First-principles data

| compound | symmetry | system | functional | remark | result |
|---|---|---|---|---|---|
| a-In–Ga–Zn–O with cation ratio In:Ga:Zn = 3:1:1 | - | In atom (bonded to 5 O; 3.93 Å from the defect) at an O vacancy (charge 0; the missing O was bonded to 1 In and 2 Ga; nearest metals In at 1.4 Å, Ga at 1.8 Å, Ga at 2.3 Å, In at 3.5 Å and In at 3.5 Å) | HSE06 on r²SCAN geometries | such values missed their lab check, which had only other elements; a learned potential made the glass; it may ionize in a larger cell | quadrupole coupling C_Q of ¹¹⁵In 71 MHz |
| 4H-SiC | P63mc | Cl on C's site next to interstitial H, on the quasi-cubic site of C, net spin 1 μB at charge +1 and 0 μB at charge 0, in a metastable form at charge 0 | HISS | depends on the cell's size; this method missed its lab check | transition level above valence band (+1/0) 3.12 eV; transition level below conduction band (+1/0) 0.56 eV |
| Fe interstitial inside the layer of free-standing monolayer 1T-PtSe$_2$ | - | - | HSE06 | such sites, shapes and spins missed their lab check | distance from the Fe atom to its nearest neighbour, Se (charge -1) 2.46 Å; Bader charge of the Fe atom (charge -1) 1.01 e |
| amorphous SiO2 with 4.1 OH per nm² | - | reaction O-H* + O-Y(MeCp)2* → (O)2Y(MeCp)* + MeCpH (later ligand exchange; following O-H* + Y(MeCp)3 → O-Y(MeCp)2* + MeCpH; the grafted Y is bonded to one O and one OH of the surface), 1.45 nm² cell | HSE06-D3(BJ)//r²SCAN+rVV10 | one patch of a glass that a learned potential made | lowest unoccupied level of the slab (after the step, with any gaseous product gone, relative to vacuum) -2.26 eV |
| β-Si$_3$N$_4$(0001) at 6.0 Si-H/nm² plus 6.0 NH/nm² | - | etch step (*N)2(*NH)SiH + HCl(g) → (*N)2(*NH)SiCl + H2(g) (HCl replacing H), supercell cross-section 1.50 nm² | RPBE//r²SCAN+rVV10 | not checked against measurements | adsorption energy before reaction (negative if bound) -0.06 eV; reaction energy (from the separated reactants to the separated products) -0.62 eV; reaction energy (from the separated reactants to the adsorbed products, before desorption) -0.60 eV; desorption energy of the gaseous product -0.03 eV |
| second transition state in the aqueous cleavage of the Si-H bond of SiH2(SiH3)-H (a cluster model of silicon) by water (helped by NH3) | - | 3 further explicit waters, etchant at 1 mol/L, associative path; at this point: Si-N forms, Si-H breaks and H transfer | B3LYP-D4/C-PCM | - | Si-H distance (bond to the leaving group) 1.937 Å; magnitude of the imaginary frequency 1145 cm-1; Si-N distance (forming bond) 3.709 Å; angle between the forming bond and the bond to the leaving group 33 degrees |
| 4H-SiC (P63mc) with Zn on 2.78% of the Si sites (1.3×10²¹ cm⁻³) | - | periodic array of neutral dopants, site beside 4 C (hexagonal), at the undoped r2SCAN lattice, site symmetry 3m, no spin-orbit coupling | HSE06 on r²SCAN geometries | not checked against measurements; another form is close in energy, and other methods may prefer it; the valence band edge is ill-defined | calculated mean energy of the lowest minority-spin impurity band in the gap (above the valence band edge) 0.06 eV; calculated bottom of the lowest minority-spin impurity band in the gap (above the valence band edge) -0.07 eV; calculated top of the lowest minority-spin impurity band in the gap (above the valence band edge) 0.52 eV; filling of the lowest minority-spin impurity band in the gap 98 %; share on Zn of the lowest minority-spin impurity band in the gap 17 %; share on Zn's neighbors of the lowest minority-spin impurity band in the gap 39 % |
| A-La$_2$O$_3$ | - | La vacancy adjacent to a Zr atom occupying a La lattice site, ground-state configuration in each charge state | r2SCAN | not checked against measurements | lowest principal value of the elastic dipole (positive if it expands the crystal) (charge -2, Fermi level at the valence band top) -2.3 eV; middle principal value of the elastic dipole (positive if it expands the crystal) (charge -2, Fermi level at the valence band top) 2.5 eV; highest principal value of the elastic dipole (positive if it expands the crystal) (charge -2, Fermi level at the valence band top) 4.8 eV |
| encounter complex of NiCl$_2$ and SiH$_2$Cl$_2$ en route to the oxidative-addition product NiH(SiHCl$_2$)Cl$_2$ in the gas phase | - | triplet state | ωB97X-D3(BJ) | - | entropy at 298 K and 1 bar relative to the separated reactants -133.6 J/(mol K); Ni-Cl distance (additional bond between the two reactants) 2.39 Å; Ni-Cl Mayer bond order (additional bond between the two reactants) 0.41; total Hirshfeld charge on the first reactant's atoms -0.16 e; net spin population on the first reactant's atoms 1.94 |
| wurtzite AlN | P63mc | O on N's site next to O on N's site, charge -1, spin 1/2, about C1 symmetry, nucleus: Al with 1 O at 1.80 Å, 2 N at 1.90 to 1.91 Å and 1 Al at 2.54 Å, 2.9 Å from the atom with the most spin | r²SCAN on HSE06 geometries | this charge is never the stable one; the isotropic part lacks core polarization | isotropic ²⁷Al hyperfine coupling a 203 MHz; axial ²⁷Al hyperfine coupling b (A∥ = a + 2b) 20.9 MHz |
| NH$_2$/TaC(100) adsorption system with a bare substrate | - | molecular adsorption, coverage 0.78 nm⁻² | rev-vdW-DF2 | - | shortest bond from adsorbate N to surface Ta 2.01 Å |
| amorphous ternary oxide containing indium and gallium in a mole ratio of 2 to 1 | - | O atom (bonded to 3 In; 2.76 Å from the defect) at two interstitial H from a split H2 (charge 0; as one H on metal and a hydroxyl; the metals nearest to either H are In at 1.8 Å, Ga at 2.6 Å, In at 2.7 Å, In at 2.7 Å and In at 2.8 Å) | HSE06 on r²SCAN geometries | such values missed their lab check; a learned potential made the glass | quadrupole coupling C_Q of ¹⁷O 5.33 MHz |